formula	case	method	remark	result
the reaction O2* → 2 O* on Rh(111) precovered with 6.0 P per nm²	1.01 nm² cell	optB88-vdW//rev-vdW-DF2	the same calculation in rev-vdW-DF2 missed its lab check on clean surfaces' barriers; no saddle, as the path falls straight to the products; a reactant or product has no intact minimum	energy of the proposed path's top above the separately adsorbed products 3.70 eV; energy of the proposed path's top relative to the gas-phase reactant -1.21 eV
reaction AlH(CH3)2* → Al(CH3)2* + H* on Al-terminated γ-TiAl(110) precovered with 3.7 CH3CH(CH3)O per nm²	1.37 nm² cell	optB88-vdW//rev-vdW-DF2	the same calculation in rev-vdW-DF2 missed its lab check on clean surfaces' barriers; the layer rearranges into a higher form than its reference, and a lower one may exist; the search may have missed a lower arrangement of the layer; the barrier may be far too high, as the top wasn't joined to the reactant; no saddle, as the path falls straight to the products; further bonds break past the saddle	energy of the proposed path's top above the separately adsorbed products 1.54 eV
the reaction Si3H8* → SiH3SiH2* + SiH3* on Si-terminated MnP-type RhSi(011) (axes b < a < c) precovered with 4.4 CH2CHCH2 per nm²	1.58 nm² cell	r2SCAN+rVV10//rev-vdW-DF2	the same calculation in rev-vdW-DF2 missed its lab check on clean surfaces' barriers; the layer rearranges into a higher form than its reference, and a lower one may exist; no saddle, and the path may rise further	energy of the proposed path's top above the separately adsorbed products 4.46 eV
H2* → 2 H* on Ru(0001) with 3.1 nm⁻² of preadsorbed Me-amd	1.59 nm² cell, Me-amd: N,N'-dimethylacetamidinate	RPBE//rev-vdW-DF2	no saddle was found on the path; the top lies below the separated reactants or products	energy of the proposed path's top above the separately adsorbed products 0.80 eV; energy of the proposed path's top relative to the gas-phase reactant 0.03 eV
H2O2* dissociation to 2 OH* on Mo(110) with 2.3 ethylcyclopentadienyl (EtCp) per nm²	1.75 nm² cell	rev-vdW-DF2	this method missed its lab check on clean surfaces' barriers; no saddle, as the path falls straight to the products; the top lies below the separated reactants or products	energy of the proposed path's top above the separately adsorbed products 5.27 eV